Computed values

| Compound | Space group | System | Method | Adsorption energy of CH3 by RPBE [eV] |
|---|---|---|---|---|
| Sr3Ru4O12 | I4/mmm | (100) surface | RPBE | 0.45 |
| NiAuSn2 | P-3m1 | (10-10) surface | RPBE | 0.82 |
| (010)-oriented NaIrSn2 surface | #63 | slab: large | RPBE | 0.99 |
| Ni2GaAl | P4/mmm | (102) surface | RPBE | 1.07 |
| PbY3Bi4Te12 | R3m | (0001) surface | RPBE | 0.72 |
| ε-Cu3Sn | Pmmn | (001) surface, slab: large | RPBE | 0.88 |